Calculated properties

According to DFT (r2SCAN), Sr2Mg3Cd (R-3m) has a computed band gap of 0.0 eV.

At the hybrid DFT (HSE06) level, H6Si2O (P212121) shows a computed band gap of 6.6 eV.